First-principles data

When CaSc2Pt3 (P4/mmm, no. 123) (under uniaxial strain of +3% in the [001] direction) is calculated with mBEEF, the near-Fermi-level density of states (DOS, window half-width ≈ 0.2 eV) is 0.518 states/eV per atom.
We ran WC on NiPt (Amm2, no. 38) (under uniaxial strain of -0.5% in the [001] direction) and found that its net magnetic moment μ is 0.54 μ_B/atom. In the lab, unstrained NiPt (disordered, Fm-3m) shows a saturation moment per atom of 0.25 μB (disordered, vibrating sample magnetometer).
We ran DFT (LDA) on Ga2SeS (P-3m1) and found that its mean atomic volume is 22.2 A^3/atom.
We ran PET-MAD-S 1.6 (machine-learned potential) on Cu2CdSnTe4 (Pmm2, no. 25) and found that its bulk modulus K is 46 GPa.
We ran DFT (LDA) on C5H10N2Te2 (C2/c, no. 15) (P = 6 GPa) and found that its me* is 0.96 mₑ.
We ran DFT-PBEsol on Mn2RhSe4 (C2/m) (spins parallel) and found that its length of lattice vector a is 12.52 Å, its b lattice parameter is 3.527 Å, its lattice constant c is 6.089 Å, its mass density is 7.266 g cm⁻³ and its avg. NN distance rNN is 2.457 Å.
We ran DFT (LDA) on HfReS2Se2 (P-3m1, no. 164) and found that its near-Fermi-level density of states (DOS, window half-width ≈ 0.2 eV) is 0.816 states/eV per atom, its spin polarization around the Fermi energy is 35.37 % and its largest single-site spin moment (m_max) is 0.481 μB.
We ran WC on W3Si5C8 (P3m1, no. 156) and found that its near-Fermi-level density of states (DOS, window half-width ≈ 0.4 eV) is 0.367 states/eV per atom.